Computed values

At the DFT-LDA level, Ga_N⁰ (next to 1 Ga) in Ca₂GaInN₂ in P4mm (24-atom simulation cell) shows a DOS within ~0.4 eV of EF of 0.235 states/eV per atom.

According to r²SCAN, Al₆CoCu₂Ru₃ in I4mm (remark: doubtful: the average over energy may be far from the value at the Fermi level itself, and can even change the other way) has a DOS within ~0.4 eV of EF of 0.304 states/eV per atom.

According to AM05, Si substituting for Nb in Nb3Se4 in P63/m (1 in 12) has a DOS within ~0.4 eV of EF of 0.449 states/eV per atom.

At the HISS level, Ge_Al in AlV₇ in R3̄m (1-in-4 replacement) shows a DOS within ~0.4 eV of EF of 0.744 states/eV per atom.

At the MS-PBEl level, AlCuTi in I4mm shows a DOS within ~0.4 eV of EF of 0.664 states/eV per atom.

According to r²SCAN+D3(BJ)-ATM, a neutral C vacancy (next to 2 Nb) in Y2Nb2C3 in P-1 (35-atom cell) has a DOS within ~0.4 eV of EF of 0.504 states/eV per atom.

At the rMGGAC level, Pd₄Si₂Sr in P4₂/mnm shows a DOS within ~0.4 eV of EF of 0.452 states/eV per atom.

At the r²SCAN+SOC level, Se_P (9-fold site) in P₄Rh₆Yb in P3 (1-in-12 replacement) shows a DOS within ~0.4 eV of EF of 1.311 states/eV per atom.

According to GGA-PBEsol, Al₂HfN₂Zr₅ in Amm2 has a DOS within ~0.4 eV of EF of 0.599 states/eV per atom, a modulus of rigidity (Hill average) of 94.26 GPa, a polycrystalline Young's modulus (Hill) of 232.8 GPa, a highest Γ-point phonon frequency of the simulation cell of 532.9 1/cm, a mixing enthalpy with respect to Cmcm Hf₃AlN and Cmcm Zr₃AlN of 0.375 meV atom⁻¹ and an isotropic Poisson ratio (VRH) of 0.235.

According to optPBE-vdW, Ni2In3Au5Ag2 in Imm2 has a DOS within ~0.4 eV of EF of 0.447 states/eV per atom.

According to SOGGA, Co₈NiPt₂ in Cm has a DOS within ~0.4 eV of EF of 1.135 states/eV per atom, a spin polarisation near the Fermi level of -64.07 % and a maximum site-projected spin moment of 1.754 μB.

At the AM05 level, MoW2Pt6Cu3 in Cmmm shows a DOS within ~0.4 eV of EF of 0.526 states/eV per atom.

According to GGA-PBEsol, NSi₃Zr₅ in P3̄1m has a DOS within ~0.4 eV of EF of 0.443 states/eV per atom.

At the HISS level, Ca_In⁰ in BiCa₂InN in P4/mmm (30-atom simulation cell) shows a DOS within ~0.4 eV of EF of 0.134 states/eV per atom.

At the DFT-LDA level, AlAu in Cmcm shows a DOS within ~0.4 eV of EF of 0.258 states/eV per atom.

According to HSE, Cd_Cr in C15 Cr₂Nb in Fd3̄m (1-in-16 replacement) has a DOS within ~0.4 eV of EF of 0.551 states/eV per atom.